- Sr2Zn4InAl3 [P-4m2]: HSE03 density of states within about 0.4 eV of the Fermi energy 0.340 states/eV per atom
- U2Pt2Sn [P4/mbm]: rVV10 density of states within about 0.4 eV of the Fermi energy 2.002 states/eV per atom, spin polarisation near the Fermi level 66.68 %, largest local magnetic moment (spin contribution) 1.936 μ_B
- nickel trialuminide [#62], Ni-site Mn, 1 in 8: r2SCAN meta-GGA density of states within about 0.4 eV of the Fermi energy 0.327 states/eV per atom
- Ta3S4 [P63/m]: DFT-LDA density of states within about 0.4 eV of the Fermi energy 0.397 states/eV per atom
- YSc<sub>3</sub>C<sub>2</sub>S<sub>2</sub> [#156], neutral interstitial C, 32-atom cell: GGA-PBEsol density of states within about 0.4 eV of the Fermi energy 0.164 states/eV per atom
- Y2NO [R-3m], As substituting for N, 1 in 7: HSE06 hybrid DFT density of states within about 0.4 eV of the Fermi energy 0.229 states/eV per atom
- Ti<sub>4</sub>CuSe<sub>8</sub> [#119], neutral N interstitial, 26-atom cell: GGA-PBEsol density of states within about 0.4 eV of the Fermi energy 0.458 states/eV per atom
- Pd<sub>3</sub>Pt<sub>2</sub>NiGe<sub>3</sub> [#6]: r2SCAN+SOC density of states within about 0.4 eV of the Fermi energy 0.260 states/eV per atom
- Pt<sub>4</sub>Sn [#15], neutral Pt vacancy defect (11-fold site), 30-atom cell: r2SCAN+SOC density of states within about 0.4 eV of the Fermi energy 0.593 states/eV per atom
- Ti<sub>4</sub>Al<sub>3</sub> [#65]: vdW-DF-C09 density of states within about 0.4 eV of the Fermi energy 0.692 states/eV per atom
- La<sub>3</sub>Au<sub>2</sub>Ag<sub>3</sub> [#157], Au-site Cu, 1 in 6: r2SCAN meta-GGA density of states within about 0.4 eV of the Fermi energy 0.735 states/eV per atom
- La<sub>3</sub>Cu<sub>4</sub>Zn<sub>7</sub> [#12], neutral Cu vacancy defect (9-fold site), 28-atom cell: r2SCAN+SOC density of states within about 0.4 eV of the Fermi energy 0.558 states/eV per atom
- ZnCu<sub>4</sub>NiSe<sub>8</sub> [#160]: WC density of states within about 0.4 eV of the Fermi energy 0.760 states/eV per atom
- K<sub>2</sub>NbSnO<sub>6</sub> [#225]: r2SCAN+rVV10 density of states within about 0.4 eV of the Fermi energy 0.484 states/eV per atom
- Mg<sub>8</sub>AuAl<sub>2</sub> [#71], neutral H interstitial, 44-atom cell: vdW-DF-cx density of states within about 0.4 eV of the Fermi energy 0.337 states/eV per atom
- V4Ni5 [I4/mmm]: r2SCAN meta-GGA density of states within about 0.4 eV of the Fermi energy 1.133 states/eV per atom
- Li<sub>2</sub>HgHF<sub>6</sub> [#12]: DFT-LDA density of states within about 0.4 eV of the Fermi energy 0.227 states/eV per atom
- ScTiIrCo [#216], Ti-site Nb, 1 in 8: GGA-PBEsol density of states within about 0.4 eV of the Fermi energy 0.717 states/eV per atom, spin polarisation near the Fermi level 15.74 %, net spin magnetization integrated over the cell 8.217 μ_B, largest local magnetic moment (spin contribution) 1.075 μ_B
- Ti<sub>2</sub>MnFePt<sub>2</sub>Ga<sub>2</sub> [#115], Mn-site Cu, 1 in 4: r2SCAN meta-GGA (remark: doubtful: the cells may be in different spin or electronic states, so their differences needn't come from the stated change) density of states within about 0.4 eV of the Fermi energy 0.550 states/eV per atom, spin polarisation near the Fermi level -15.59 %, net spin magnetization integrated over the cell 13.13 μ_B
- Hf<sub>2</sub>Ta<sub>2</sub>V<sub>3</sub>C<sub>7</sub> [#166], Hf-site Zr, 16.7% Zr: GGA-PBEsol density of states within about 0.4 eV of the Fermi energy 0.417 states/eV per atom
- 4H-Ag [P63/mmc], Cr substituting for Ag (site 2 of 2), 1 in 36: r2SCAN+rVV10 density of states within about 0.4 eV of the Fermi energy 0.278 states/eV per atom, spin polarisation near the Fermi level 3.14 %, net spin magnetization integrated over the cell 4.66 μ_B, largest local magnetic moment (spin contribution) 4.126 μ_B
- Hf2Ir6B [Fm-3m]: r2SCAN meta-GGA density of states within about 0.4 eV of the Fermi energy 0.351 states/eV per atom
- YScInAl [#216]: TASK density of states within about 0.4 eV of the Fermi energy 0.427 states/eV per atom
- inverse Heusler Fe2CoSi [F-43m], neutral Co vacancy, 32-atom cell: optB86b-vdW density of states within about 0.4 eV of the Fermi energy 0.613 states/eV per atom, spin polarisation near the Fermi level 9.75 %, net spin magnetization integrated over the cell 36.54 μ_B, largest local magnetic moment (spin contribution) 2.583 μ_B
- Sr<sub>3</sub>Hg<sub>2</sub>SnGe [#15]: SG4 density of states within about 0.4 eV of the Fermi energy 0.590 states/eV per atom
- Hf<sub>2</sub>NiAl<sub>3</sub> [#194], neutral Ni vacancy defect, 36-atom cell: GGA-PBEsol density of states within about 0.4 eV of the Fermi energy 0.835 states/eV per atom
- La<sub>3</sub>Ir<sub>4</sub>P<sub>4</sub> [#71], neutral N interstitial, 33-atom cell: r2SCAN meta-GGA density of states within about 0.4 eV of the Fermi energy 0.365 states/eV per atom
- A15 Ta<sub>3</sub>Au, Au-site Ir, 1 in 8: r2SCAN meta-GGA density of states within about 0.4 eV of the Fermi energy 1.001 states/eV per atom
- La2Au4Al3Si [P-4m2]: HSE06 hybrid DFT density of states within about 0.4 eV of the Fermi energy 0.407 states/eV per atom
- MoW5Si2 [P-4m2]: r2SCAN meta-GGA density of states within about 0.4 eV of the Fermi energy 0.422 states/eV per atom, Hill-averaged shear modulus G<sub>H</sub> 152.9 GPa, polycrystalline Young's modulus (Hill) 390.5 GPa, excess enthalpy over a mechanical mixture of Pm-3n Mo<sub>3</sub>Si and Pm-3n W<sub>3</sub>Si -1.511 meV/atom, Poisson's ratio (Hill) 0.277, isotropic aggregate V<sub>P</sub> 5.742 km s⁻¹
- CsYbS2 [P63/mmc], P substituting for S, 1 in 16: r2SCAN+SOC density of states within about 0.4 eV of the Fermi energy 2.275 states/eV per atom
- ZrWCoSi<sub>2</sub> [#119]: r2SCAN meta-GGA density of states within about 0.4 eV of the Fermi energy 0.608 states/eV per atom, spin polarisation near the Fermi level -14.97 %, largest local magnetic moment (spin contribution) 1.563 μ_B